DFT results

We ran r2SCAN+rVV10 on AgSnSb (F-43m) (+0.75% uniaxial strain parallel to [001]) and found that its average volume per atom is 25.9 Å^3/atom.
We ran PET-OMat-S (machine-learned potential) on ZnScAsSe (R3m) and found that its formation energy is -0.78 eV atom⁻¹.
We ran r2SCAN+SOC on AuInSn (P4/nmm) and found that its calculated Eg is 0.00 eV.
We ran HSE06 hybrid DFT on ZrCu2Ga (P6_3/mmc) and found that its mean density of states in a window of roughly ±0.2 eV centred on EF is 0.320 states/eV per atom.
When Au3ZnAl2 (P4/mmm) (on the lattice of Ni3ZnAl2) is calculated with r2SCAN meta-GGA (remark: doubtful), the phonon-limited basal-plane resistivity at 300 K is 5.557 micro-ohm cm, the c-axis ρe-ph at 300 K is 6.734 micro-ohm cm, the EPC constant λ is 0.377 and the conduction-electron mean free path at 300 K is 22.70 nm.
We ran HSE06 hybrid DFT on Na2InGaSe4 (I-4) (1 GPa) and found that its calculated Eg^dir is 2.630 eV.
When Ba2ZnO3 (Pnma) is calculated with rigid-ion Morse (force field) (remark: without LO-TO splitting), the highest optical phonon frequency at Γ is 561 1/cm.
When chalcopyrite CdSiAs2 (I-42d) is calculated with B3LYP+SOC (remark: without LO-TO splitting), the highest optical phonon frequency at Γ is 372 1/cm.